Simulation summary

compound; space group; theory; result
YF3; Pm-3m; r2SCAN; "Y 4d orbital occupancy per atom 0.9; occupied Y 4d band center relative to the valence band maximum -1.47 eV; F 2p orbital occupancy per atom 5.6; occupied F 2p band center relative to the valence band maximum -0.86 eV"
La6Bi2AsTe3; C2/m; r2SCAN+rVV10; "La 5d orbital occupancy per atom 2.1; La 4f orbital occupancy per atom 0.2; DOS-weighted average of E − E_F over occupied La 4f states -2.04 eV; Bi 6s orbital occupancy per atom 1.5; DOS-weighted average of E − E_F over occupied Bi 6s states -10.86 eV; Bi 6p orbital occupancy per atom 3.7"
Sc₃Co₇Ga₂; R3̄m; r2SCAN; "Sc 3d orbital occupancy per atom 1.9; DOS-weighted average of E − E_F over occupied Sc 3d states -2.13 eV; Co 3d orbital occupancy per atom 7.8; DOS-weighted average of E − E_F over occupied Co 3d states -2.44 eV; Ga 4s orbital occupancy per atom 1.2; DOS-weighted average of E − E_F over occupied Ga 4s states -7.27 eV"
HfMo₅; Cmmm; r2SCAN; "Hf 5d orbital occupancy per atom 3.1; DOS-weighted average of E − E_F over occupied Hf 5d states -2.08 eV; Mo 4d orbital occupancy per atom 5.2; DOS-weighted average of E − E_F over occupied Mo 4d states -2.43 eV"
ZrPd2Au2; C2/m; r2SCAN; "Zr 4d orbital occupancy per atom 2.9; DOS-weighted average of E − E_F over occupied Zr 4d states -2.88 eV; Pd 4d orbital occupancy per atom 9.3; DOS-weighted average of E − E_F over occupied Pd 4d states -2.80 eV; Au 5d orbital occupancy per atom 9.6; DOS-weighted average of E − E_F over occupied Au 5d states -4.74 eV"
CsK₂Cu₂F₇; I4/mmm; r2SCAN+U; "F 2p orbital occupancy per atom 5.8; occupied F 2p band center relative to the valence band maximum -2.89 eV"
CsAcVS₄; P2₁/m; r2SCAN+rVV10; "Cs 5p orbital occupancy per atom 6.0; occupied Cs 5p band center relative to the valence band maximum -8.79 eV; Ac 6d orbital occupancy per atom 1.8; Ac 5f orbital occupancy per atom 0.4; occupied Ac 5f band center relative to the valence band maximum -3.05 eV; V 3d orbital occupancy per atom 3.7"
Ba₂PdIrO₆; I4/m; r2SCAN; "O 2p orbital occupancy per atom 5.0; occupied O 2p band center relative to the valence band maximum -3.28 eV"
C₁₂H₁₃NO₆; P1̄; r2SCAN+rVV10; "N 2p orbital occupancy per atom 3.8; occupied N 2p band center relative to the valence band maximum -6.94 eV"
YAgGa₂; Cmcm; r2SCAN; "Ga 4p orbital occupancy per atom 2.4; DOS-weighted average of E − E_F over occupied Ga 4p states -3.08 eV"
FePd3Pt2; Cmmm; r2SCAN; "Fe 3d orbital occupancy per atom 6.3; DOS-weighted average of E − E_F over occupied Fe 3d states -4.09 eV; Pd 4d orbital occupancy per atom 9.3; DOS-weighted average of E − E_F over occupied Pd 4d states -3.01 eV; Pt 5d orbital occupancy per atom 9.0; DOS-weighted average of E − E_F over occupied Pt 5d states -3.16 eV"
LaAu₃Te₃; R3̄; r2SCAN+rVV10; "Te 5s orbital occupancy per atom 1.8; DOS-weighted average of E − E_F over occupied Te 5s states -11.93 eV; Te 5p orbital occupancy per atom 4.5; DOS-weighted average of E − E_F over occupied Te 5p states -3.40 eV"